First-principles data

According to DFT-r2SCAN, SrCaNCl in R3̄m has a mass density of 3.517 g cm⁻³, an average nearest-neighbor distance of 2.643 angstrom, a unit-cell parameter a of 3.763 angstrom, a c-axis lattice parameter of 40.92 angstrom and a shortest Ca nearest-neighbor distance of 2.482 angstrom.

At the DFT-HSE06 level, NaLi₂O₉ in Imm2 shows a computed bandgap of 0.0 eV.

At the DFT-PBEsol level, Au₂SiS₃ in Cmc2₁ shows a formation energy from the elements of -0.3 eV/atom.

At the PET-MAD-S 1.6+D3(BJ) (machine-learned potential) level, ordered In₀.₆Al₀.₄As in Imm2 shows an elastic Debye temperature θD of 277.9 K.

At the vdW-DF-cx level, ordered CdS₀.₂Te₀.₈ in I4̄m2 (remark: doubtful: it includes the strain energy of another functional's geometry) shows a formation energy from the elements of -0.4 eV/atom.

At the DFT-PBEsol level, PtNi₃ in R3̄m shows a N(E) within ~0.4 eV of EF of 1.520 states/eV per atom, a spin polarization near the Fermi level of -49.37 %, a frequency of the highest optical mode at Γ in the computed cell of 274.8 cm⁻¹ and a highest spin moment of any atom of 0.663 Bohr magnetons.

According to r²SCAN+SOC, Sn9Si in R3m (+2% biaxial strain in the (0001) plane) has a N(E) within ~0.2 eV of EF of 0.044 states/eV per atom.

According to DFT-r2SCAN, Ag2HgSnS4 in I-42m (+0.5% uniaxial strain along [001]) has a strain energy Es of 0.050 meV atom⁻¹ and a uniaxial tensile stress (negative in compression) of 0.129 GPa.

According to DFT-r2SCAN, CdMg₂S₂O in Cm (remark: doubtful) has a mean electronic dielectric constant ε∞ of 4.368 and a directionally averaged long-wavelength refractive index of 2.090.

At the DFT-PBEsol level, NaLi₃Zr₂Se₆ in C2 shows a formation energy from the elements of -1.3 eV/atom.

According to DFT-HSE06, In3AlAs2Sb2 in Fmm2 has a computed bandgap of 0.5 eV.

According to PET-OMAD-S (machine-learned potential), CaPdZnGa in R3m has a lowest optical-branch frequency at the BZ center (negative for an imaginary mode) of 77.40 cm⁻¹.